unmodified titanium (0001), ordered monolayer of the thiol C12H26S (R-SH → RS* + ½ H2, R = dodecyl), 3.85 molecules per nm², 2 per cell | rev-vdW-DF2 (remark: this kind of calculation missed its lab check; r2SCAN+rVV10's magnetism here may be an artefact; such changes were mostly too negative; without spin, though the layer may be magnetic) | work function difference (coated minus uncoated): -1.75 eV
unmodified RuAl (110) surface, ordered monolayer of the carboxylic acid C7HF5O2 (R-COOH → RCOO* + ½ H2, R = pentafluorophenyl), 3.19 molecules per nm², 2 per cell | BEEF-vdW on rev-vdW-DF2 geometries (remark: this kind of calculation missed its lab check; r2SCAN+rVV10's magnetism here may be an artefact; such changes were mostly too negative) | work function difference (coated minus uncoated): 0.39 eV
clean (001) surface of monoclinic HfO2, ordered monolayer of the phosphonic acid C6H6F9O3P (R-PO(OH)2 → RPO3H* + H*, R = 1H,1H,2H,2H-perfluorohexyl, H* on a surface anion), 1.9 molecules per nm², 1 per cell | optB88-vdW on rev-vdW-DF2 geometries (remark: this kind of calculation missed its lab check; such changes were mostly too negative; the surface may rebuild to a lower form; protons moved, so the layer isn't quite the equation's product; includes a rearrangement of the surface) | surface-dipole contribution to the work function change on coating (vacuum-level step, no band bending): -1.04 eV
clean (001) surface of monoclinic ZrO2, ordered monolayer of the amine C8H19N (R-NH2 → RNH2*, R = octyl), 2.48 molecules per nm², 2 per cell | BEEF-vdW on rev-vdW-DF2 geometries (remark: this kind of calculation missed its lab check; such changes were mostly too negative; the surface may rebuild to a lower form; includes a rearrangement of the surface) | surface-dipole contribution to the work function change on coating (vacuum-level step, no band bending): -1.57 eV
unmodified platinum (111), ordered monolayer of the amine C8H19N (R-NH2 → RNH2*, R = octyl), 5 molecules per nm², 1 per cell | rev-vdW-DF2 (remark: this kind of calculation missed its lab check; such changes were mostly too negative) | work function difference (coated minus uncoated): -3.72 eV
bare β-Ga2O3(010), ordered monolayer of the carboxylic acid C5H10O2 (R-COOH → RCOO* + H*, R = butyl, H* on a surface anion), 1.46 molecules per nm², 1 per cell | BEEF-vdW on rev-vdW-DF2 geometries (remark: this kind of calculation missed its lab check; such changes were mostly too negative) | surface-dipole contribution to the work function change on coating (vacuum-level step, no band bending): -1.35 eV
unmodified aluminum (111), ordered monolayer of the sulfonic acid C10H5F17O3S (R-SO3H → RSO3* + ½ H2, R = 1H,1H,2H,2H-perfluorodecyl), 3.63 molecules per nm², 1 per cell | BEEF-vdW on rev-vdW-DF2 geometries (remark: this kind of calculation missed its lab check; such changes were mostly too negative; a thicker slab binds a little more weakly) | work function difference (coated minus uncoated): 0.84 eV
unmodified GaN (10-10) surface, ordered monolayer of the phosphonic acid C6H6F9O3P (R-PO(OH)2 → RPO3H* + H*, R = 1H,1H,2H,2H-perfluorohexyl, H* on a surface anion), 3.04 molecules per nm², 1 per cell | rev-vdW-DF2 (remark: this kind of calculation missed its lab check; such changes were mostly too negative; protons moved, so the layer isn't quite the equation's product) | surface-dipole contribution to the work function change on coating (vacuum-level step, no band bending): 2.29 eV
bare Co(0001), ordered monolayer of the carboxylic acid C12H22O2 (R-COOH → RCOO* + ½ H2, R = undec-10-enyl), 3.81 molecules per nm², 1 per cell | rev-vdW-DF2 (remark: this kind of calculation missed its lab check; such changes were mostly too negative) | work function difference (coated minus uncoated): -1.11 eV
unmodified NiAl (110) surface, ordered monolayer of the phosphonic acid C8H19O3P (R-PO(OH)2 → RPO3H* + ½ H2, R = octyl), 4.33 molecules per nm², 1 per cell | BEEF-vdW on rev-vdW-DF2 geometries (remark: this kind of calculation missed its lab check; such changes were mostly too negative) | work function difference (coated minus uncoated): -1.86 eV
bare tetragonal SrTiO3(001), TiO2-ended, ordered monolayer of the amine C8H19N (R-NH2 → RNH2*, R = octyl), 3.3 molecules per nm², 1 per cell | BEEF-vdW on rev-vdW-DF2 geometries (remark: this kind of calculation missed its lab check; such changes were mostly too negative) | surface-dipole contribution to the work function change on coating (vacuum-level step, no band bending): -2.15 eV
unmodified silver (111), ordered monolayer of the carboxylic acid C7H6O2 (R-COOH → RCOO* + ½ H2, R = phenyl), 3.97 molecules per nm², 2 per cell | rev-vdW-DF2 (remark: this kind of calculation missed its lab check; such changes were mostly too negative) | work function difference (coated minus uncoated): -0.57 eV
bare (0001) surface of θ-TaN ending in an Ta layer, ordered monolayer of the phosphonic acid C12H27O3P (R-PO(OH)2 → RPO3H* + ½ H2, R = dodecyl), 3.84 molecules per nm², 2 per cell | optB88-vdW on rev-vdW-DF2 geometries (remark: this kind of calculation missed its lab check; such changes were mostly too negative; noisy by about 0.05 eV; a head's P has sunk onto the metal, so it's no plain phosphonate; a packing with broken molecules is lower, so the layer may not last; a proton has passed between the heads, so the equation gives their average form) | work function difference (coated minus uncoated): -2.11 eV
bare Ni(111), ordered monolayer of the sulfonic acid C6H6O3S (R-SO3H → RSO3* + ½ H2, R = phenyl), 3.21 molecules per nm², 1 per cell | rev-vdW-DF2 (remark: this kind of calculation missed its lab check; such changes were mostly too negative) | work function difference (coated minus uncoated): -0.68 eV
bare Au(111), ordered monolayer of the thiol C6H5F9S (R-SH → RS* + ½ H2, R = 1H,1H,2H,2H-perfluorohexyl), 2.29 molecules per nm², 1 per cell | BEEF-vdW on rev-vdW-DF2 geometries (remark: this kind of calculation missed its lab check; without the metal adatoms that real thiolates bind; such changes were mostly too negative; without the herringbone reconstruction) | work function difference (coated minus uncoated): -0.10 eV
OH-saturated 4H-SiC(0001), each outermost Si carrying one OH, ordered monolayer of the aminosilane C16H21NSi (O-H* + R-SiMe2(NMe2) → O-SiMe2R* + HNMe2, R = biphenyl-4-yl), 3.05 molecules per nm², 2 per cell | BEEF-vdW on rev-vdW-DF2 geometries (remark: this kind of calculation missed its lab check; on the hexagonally stacked one of this polytype's two terraces; such changes were mostly too negative; the uncoated slab has two close forms, which differ in work function) | surface-dipole contribution to the work function change on coating (vacuum-level step, no band bending): -0.27 eV
unmodified TiN (100) surface, ordered monolayer of the carboxylic acid C7H5F9O2 (R-COOH → RCOO* + ½ H2, R = 1H,1H,2H,2H-perfluorohexyl), 3.74 molecules per nm², 2 per cell | rev-vdW-DF2 (remark: this kind of calculation missed its lab check; such changes were mostly too negative) | work function difference (coated minus uncoated): 2.15 eV
bare Ir(111), ordered monolayer of the carboxylic acid C8H8O2 (R-COOH → RCOO* + ½ H2, R = benzyl), 3.93 molecules per nm², 2 per cell | BEEF-vdW on rev-vdW-DF2 geometries (remark: this kind of calculation missed its lab check; such changes were mostly too negative) | work function difference (coated minus uncoated): -1.66 eV
bare rutile SnO2(110), ordered monolayer of the alcohol C4H10O (R-OH → RO* + H*, R = butyl, H* on a surface anion), 2.33 molecules per nm², 1 per cell | rev-vdW-DF2 (remark: this kind of calculation missed its lab check; sensitive to the slab's thickness; such changes were mostly too negative) | surface-dipole contribution to the work function change on coating (vacuum-level step, no band bending): -1.25 eV
bare wurtzite ZnO(10-10), ordered monolayer of the alcohol C10H5F17O (R-OH → RO* + H*, R = 1H,1H,2H,2H-perfluorodecyl, H* on a surface anion), 2.39 molecules per nm², 2 per cell | r²SCAN+rVV10 on rev-vdW-DF2 geometries (remark: this kind of calculation missed its lab check; such changes were mostly too negative; protons moved, so the layer isn't quite the equation's product) | surface-dipole contribution to the work function change on coating (vacuum-level step, no band bending): 0.05 eV
bare W(110), ordered monolayer of the carboxylic acid C7H6O2 (R-COOH → RCOO* + ½ H2, R = phenyl), 4.04 molecules per nm², 2 per cell | r²SCAN+rVV10 on rev-vdW-DF2 geometries (remark: this kind of calculation missed its lab check; such changes were mostly too negative; a carboxylate has bent over, and binds through its carbon too; a ring has leant over, and binds through its carbons) | work function difference (coated minus uncoated): -1.70 eV
clean α-Al2O3(1-102) surface, ordered monolayer of the sulfonic acid C6H6O3S (R-SO3H → RSO3* + H*, R = phenyl, H* on a surface anion), 2.74 molecules per nm², 2 per cell | r²SCAN+rVV10 on rev-vdW-DF2 geometries (remark: this kind of calculation missed its lab check; such changes were mostly too negative) | surface-dipole contribution to the work function change on coating (vacuum-level step, no band bending): -0.78 eV
bare tetragonal W2N(001), of the β-Mo2N type, ordered monolayer of the thiol C8H18S (R-SH → RS* + ½ H2, R = octyl), 5.46 molecules per nm², 1 per cell | r²SCAN+rVV10 on rev-vdW-DF2 geometries (remark: this kind of calculation missed its lab check; such changes were mostly too negative) | work function difference (coated minus uncoated): -0.77 eV
bare WC(0001), ending in W, ordered monolayer of the amine C8H19N (R-NH2 → RNH2*, R = octyl), 5.47 molecules per nm², 2 per cell | BEEF-vdW on rev-vdW-DF2 geometries (remark: this kind of calculation missed its lab check; such changes were mostly too negative) | work function difference (coated minus uncoated): -3.02 eV
unmodified rhodium (111), ordered monolayer of the phosphonic acid C10H6F17O3P (R-PO(OH)2 → RPO3* + H2, R = 1H,1H,2H,2H-perfluorodecyl), 3.22 molecules per nm², 2 per cell | BEEF-vdW on rev-vdW-DF2 geometries (remark: this kind of calculation missed its lab check; such changes were mostly too negative) | work function difference (coated minus uncoated): 1.32 eV
bare Cu(110), ordered monolayer of the thiol C12H26S (R-SH → RS* + ½ H2, R = dodecyl), 4.46 molecules per nm², 2 per cell | optB88-vdW on rev-vdW-DF2 geometries (remark: this kind of calculation missed its lab check; without the metal adatoms that real thiolates bind; such changes were mostly too negative; noisy by about 0.05 eV; a thicker slab binds a little more weakly) | work function difference (coated minus uncoated): -0.72 eV
unmodified TiC (100) surface, ordered monolayer of the thiol C4H10S (R-SH → RS* + ½ H2, R = butyl), 3.57 molecules per nm², 1 per cell | r²SCAN+rVV10 on rev-vdW-DF2 geometries (remark: this kind of calculation missed its lab check; such changes were mostly too negative) | work function difference (coated minus uncoated): -1.85 eV
bare AlN(10-10), ordered monolayer of the phosphonic acid C12H24F3O3P (R-PO(OH)2 → RPO3H* + H*, R = 12,12,12-trifluorododecyl, H* on a surface anion), 3.24 molecules per nm², 1 per cell | optB88-vdW on rev-vdW-DF2 geometries (remark: this kind of calculation missed its lab check; such changes were mostly too negative; protons moved, so the layer isn't quite the equation's product) | surface-dipole contribution to the work function change on coating (vacuum-level step, no band bending): 1.53 eV
unmodified tantalum (110), ordered monolayer of the amine C10H6F17N (R-NH2 → RNH2*, R = 1H,1H,2H,2H-perfluorodecyl), 3.72 molecules per nm², 2 per cell | optB88-vdW on rev-vdW-DF2 geometries (remark: this kind of calculation missed its lab check; such changes were mostly too negative; noisy by about 0.05 eV) | work function difference (coated minus uncoated): -1.24 eV
bare hexagonal La2O3(0001), ordered monolayer of the sulfonic acid C8H18O3S (R-SO3H → RSO3* + H*, R = octyl, H* on a surface anion), 2.99 molecules per nm², 2 per cell | optB88-vdW on rev-vdW-DF2 geometries (remark: this kind of calculation missed its lab check; such changes were mostly too negative; includes a rearrangement of the surface) | surface-dipole contribution to the work function change on coating (vacuum-level step, no band bending): -0.38 eV
bare CoSi2(111), ending in a Si-Co-Si trilayer, ordered monolayer of the carboxylic acid C13H26O2 (R-COOH → RCOO* + ½ H2, R = dodecyl), 5.47 molecules per nm², 2 per cell | optB88-vdW on rev-vdW-DF2 geometries (remark: this kind of calculation missed its lab check; such changes were mostly too negative; noisy by about 0.05 eV; includes a rearrangement of the surface) | work function difference (coated minus uncoated): -1.90 eV
bare rutile GeO2(110), ordered monolayer of the carboxylic acid C11H5F17O2 (R-COOH → RCOO* + H*, R = 1H,1H,2H,2H-perfluorodecyl, H* on a surface anion), 2.24 molecules per nm², 2 per cell | BEEF-vdW on rev-vdW-DF2 geometries (remark: this kind of calculation missed its lab check; sensitive to the slab's thickness; such changes were mostly too negative) | surface-dipole contribution to the work function change on coating (vacuum-level step, no band bending): -1.74 eV